Computed values

We ran HSE06 hybrid DFT on In3GaAs2Sb2 (space group Amm2, no. 38) and found that its computed gap between filled and empty levels is 0.000 eV.